clean InN(0001)-(2×2) with In adatoms, neutral Sc atom on In's site, 1.30 nm² cell by HSE06-D3(BJ)//r2SCAN+rVV10 (remark: r2SCAN+rVV10 missed its lab check) -> segregation energy from layer 5 to the adatom position, negative if favorable 3.58 eV, E<sub>seg</sub> (atomic layer 5 → adatom-bearing site in layer 1, negative = favorable) 0.40 eV, segregation energy from the fifth atomic layer to a threefold site in the top atomic layer (negative if favorable) 0.29 eV, energy of segregation to atomic layer 3 from atomic layer 5 (negative values favor segregation) -0.16 eV